Calculations on Ti on Al's site next to Zr on Al's site in wurtzite AlN in P63mc (charge 0, spin 1, about Cs symmetry, nucleus: Al with 4 N at 1.88 to 1.91 Å, 3.02 Å from the atom with the most spin, mean of 2 alike) with HSE (remark: the ground state is unsure; the isotropic part lacks core polarization) yield an isotropic ²⁷Al hyperfine coupling a of 5.18 MHz and an axial ²⁷Al hyperfine coupling b (A∥ = a + 2b) of 0.52 MHz.